Calculated properties

Au10ZnAg (C2/m); DFT (LDA); electronic density of states near the Fermi level (within about 0.4 eV): 0.277 states/eV per atom
Zr3ScAu4 (I4mm); hybrid DFT (HSE06); frequency of the lowest Γ-point optical mode (negative values denote imaginary frequencies): 61.49 1/cm
HfThSi2O8 (I-4m2); DFT (PBEsol); Δn (n_e − n_o): 0.060
Sr2ZnSi3 (Cm); hybrid DFT (HSE06) (remark: doubtful: it includes the strain energy of another functional's geometry); formation energy: -0.27 eV per atom